Simulation summary

Compound & Space group & Theory & Remark & Result \\
\hline
Bi(IO$_3$)$_3$ & P2$_1$/c & HSE06 & - & theoretical E$_g$ (direct) 4.25 eV; theoretical electronic band gap E$_g$ with SOC included 3.90 eV; theoretical SOC-corrected minimum direct gap 3.90 eV \\
V-Mo-Ru compound V$_6$Mo$_5$Ru & Immm & r2SCAN & - & R(450 nm) 56 %; R(550 nm) 61 %; R(633 nm) 61 %; R(650 nm) 61 % \\
barium molybdenum fluoride BaMo$_2$F$_8$ & Immm & HSE06 & - & magnitude of the largest Mo magnetic moment within atomic spheres 1.68 Bohr magnetons \\
strontium gold rhodium oxide Sr$_2$AuRhO$_6$ & C2/m & r2SCAN & - & largest magnetic moment from the spin density integrated over an atomic sphere 0.84 Bohr magnetons \\
hafnium iridium silicide Hf$_4$Ir$_7$Si$_6$ & Im$\bar{3}$m & r2SCAN & - & shear modulus G 117 GPa; E 300 GPa; ν 0.29; mass density 14.3 g/cc; bulk modulus (K) 236 GPa; universal elastic anisotropy index 0.09 \\
HoCu2In & Fm-3m, cubic & r2SCAN & - & wavelength of the reflectance dip 440 nm; reflectance at the dip minimum 41 % \\
V-Mo-Pd compound V$_2$MoPd & P4/nmm & r2SCAN & metallic, and in good metals electrons carry most of the heat & κ$_e$ (Wiedemann–Franz, 300 K) 33 W/(m K); ratio of bulk modulus to shear modulus 4.15; longitudinal acoustic velocity 5.61 km s⁻¹; shear sound velocity 2.39 km s⁻¹; Debye-averaged speed of sound 2.71 km s⁻¹; Debye temperature θ$_D$ 332 K; glass limit of κ$_{lat}$ 0.98 W/(m K) \\
Y2MgVO6 & C2/m & r2SCAN+U & - & electric field gradient V$_{zz}$ at V 7.32 ×10²¹ V/m²; η of the EFG at V 0.13; modulus of the vanadium nuclear quadrupole coupling e²Qq/h 9.21 MHz; highest nuclear quadrupole resonance frequency of vanadium 1.97 MHz \\
EuHf(SO$_4$)$_3$ & R3c & r2SCAN & - & d$_{NN}$(S–O) 1.44 Å; d$_{NN}$(Hf–O) 2.06 Å; d$_{NN}$(Eu–O) 2.44 Å \\
Cs$_3$Sn$_2$GeBr$_9$ & P$\bar{3}$m1 & r2SCAN shifted to the HSE06 gap + spin-orbit coupling & - & refractive index perpendicular to the c axis at 589 nm 2.88; n (E ∥ c, λ = 589 nm) 2.86 \\
tin vanadium selenide SnVSe$_2$ & P6$_3$/mmc & r2SCAN & - & V-site μ$_{spin}$ magnitude (incl. SOC) 1.23 Bohr magnetons \\
magnesium zinc oxide MgZn$_2$O$_3$ & P$\bar{3}$m1 & r2SCAN & - & valence-band separation E$_{v1}$ − E$_{v2}$ 0.00 eV \\
KFeTeO6 & P312 & r2SCAN+U & - & shear modulus G 29.7 GPa; E 76.0 GPa; ν 0.28; mass density 3.99 g/cc; bulk modulus (K) 44.6 GPa; universal elastic anisotropy index 2.9 \\
RbGeIO$_6$ & P312 & r2SCAN & - & C$_{11}$ 188 GPa; C$_{12}$ 82.2 GPa; C$_{13}$ 19.3 GPa; C$_{33}$ 60.2 GPa; C$_{44}$ 15.7 GPa; C$_{15}$ -6.5 GPa \\
C$_{15}$H$_{10}$BrFO$_2$S & P$\bar{1}$ & r2SCAN+rVV10 & - & m$_h$* at 16° from [111] 3.6 m_e; m$_h$* at 27° from [11$\bar{1}$] 8.1 m_e; m$_h$* at 16° from [1$\bar{1}$$\bar{1}$] 14 m_e \\
Ag$_2$BO$_2$F & Cmcm & r2SCAN & - & conduction-band effective mass along a 0.62 m_e; electron mass parallel to the b-axis 0.62 m_e; effective mass of electrons along the crystallographic c axis 1.4 m_e \\
Pd8B2As & C2/m & r2SCAN & - & L* value 76; a* (CIELAB colour) 1; yellowness (b*) 1; chroma in the CIE L*a*b* colour space 1 \\
strontium nickel copper phosphide Sr$_3$Ni$_2$Cu$_2$P$_4$ & P$\bar{3}$m1 & r2SCAN & - & g(E$_F$) 0.33 per eV per atom \\
Rb$_3$Mn$_2$GeBr$_9$ & P$\bar{3}$m1 & r2SCAN+U+rVV10 & - & valence-band hole effective mass within the ab plane 0.84 m_e; effective mass of holes in the c direction 6.5 m_e \\
C$_{10}$H$_{12}$Br$_4$N$_2$Pb & C2/m & r2SCAN+rVV10 & - & volume 13.1 Å3/atom \\
Ca-Ni-Zn compound Ca$_3$NiZn & C2/m & r2SCAN & - & spectral width of the hyperbolic regime 0.00 eV; average interband ε₂ between 800 and 2500 nm 32 \\
CrNb3Se6 & P1 & r2SCAN & - & d$_{NN}$(Nb–Se) 2.51 Å; d$_{NN}$(Cr–Se) 2.53 Å \\
bismuth palladium platinum oxide BiPdPtO$_6$ & P$\bar{3}$1c & r2SCAN & - & ε′(633 nm) 7.7; imaginary permittivity ε″ at 633 nm 5.5 \\
Zn2P2S6 & R-3 & r2SCAN+rVV10 & - & electron effective mass m* 0.34 m_e \\